First-principles data

actinium oxychloride in P4/nmm, no. 129; r2SCAN; net moment 0.00 μB/atom
Ti2Sb3S4 in P-1; r²SCAN+D4; density 4.51 g/cm³; energy above competing phases 21 meV/atom; states at Fermi level 0.26 per eV per atom